Within SevenNet-0 (machine-learned potential), In2Al4AsPSb4 in P3m1, no. 156 (+2.25% shear strain between [1-100] and [11-20]) is found to have a ΔE vs. the undeformed cell of 0.820 meV atom⁻¹ and a shear stress of 0.400 GPa.
Ta2NbN3 in R32 (+0.8% biaxial strain in the (10-10) plane) was studied in LDA, where its ΔE vs. the undeformed cell equals 3.074 meV atom⁻¹ and its average in-plane stress (tensile positive) equals 6.279 GPa.
PbBi6Te10 in R-3m, no. 166 (-1.5% biaxial strain in the (0001) plane) was studied in PBE+D3(BJ), where its ΔE vs. the undeformed cell equals 3.320 meV atom⁻¹ and its average in-plane stress (tensile positive) equals -1.005 GPa.
A sheet of ZrTiTe4 (+1.5% biaxial strain in its plane) was studied in PBEsol, where its ΔE vs. the undeformed cell equals 2.717 meV atom⁻¹ and its average in-plane stress σ2D (+ tensile, − compressive) equals 0.847 N/m.